Computed values

Ag2Y in P6/mmm was studied in r2SCAN, where its net spin moment equals 0.00 μB/atom.
Within r2SCAN+U, AlMn2O6Os in R3 is found to have an E_compound − E_competing phases of 61 meV atom⁻¹.
Within r2SCAN+rVV10, ClIn in Cmcm is found to have a mass per unit volume of 4.43 g/cm^3, an E_compound − E_competing phases of 6 meV atom⁻¹ and an atomization energy per atom of 2.96 eV atom⁻¹. When it is measured, the density is 4.18 g/cm³ (red, 298 K). When ClIn (P213) is measured, the cohesive energy is 2.95 eV per atom.
BLi3O3 in Cc was studied in r2SCAN, where its ΔEf equals -2.38 eV atom⁻¹.
Within PBE, Lu2Si4TaW2 in P21/c is found to have a ΔEf of -0.62 eV atom⁻¹.
Ga2MgPd in Cmcm was studied in r2SCAN, where its modulus of rigidity equals 28 GPa and its modulus of elasticity equals 76 GPa.
AlFe3Sc2 in P63/mmc was studied in r2SCAN, where its ΔEf equals -0.26 eV atom⁻¹.
Co4ScZn in F-43m was studied in r2SCAN, where its ΔEf equals -0.16 eV atom⁻¹.
F6NaP in Fm-3m was studied in r2SCAN0, where its theoretical Eg equals 11.34 eV.
Within r2SCAN, AlCuNi6 in P4/mmm is found to have a mass per unit volume of 8.47 g/cm^3, an E_compound − E_competing phases of 38 meV atom⁻¹, an atomization energy per atom of 4.60 eV atom⁻¹ and a N(EF) of 0.68 per eV per atom.
Within r2SCAN+rVV10, FeMnO6Sb in P42nm is found to have a mass per unit volume of 5.87 g/cm^3, an E_compound − E_competing phases of 12 meV atom⁻¹ and an atomization energy per atom of 4.93 eV atom⁻¹.
BaCsLaO6W in R3 was studied in HSE06, where its theoretical Eg equals 4.00 eV.
AlCaO5Os in C2/c was studied in r2SCAN, where its site magnetic moment (max.) equals 1.22 Bohr magnetons, its magnetization equals 0.00 T and its E(lowest non-FM order) − E(FM) equals -194 meV per magnetic atom.
Within r2SCAN+U, Na3Ni4O8 in P1 is found to have an atomic volume of 10.2 Å³/atom.
La2Sm3CuBi3 in P63/mcm was studied in r2SCAN, where its ΔEf equals -0.85 eV atom⁻¹.
Within r2SCAN+U, CoF4Li2 in Imma is found to have an atomic volume of 10.4 Å³/atom.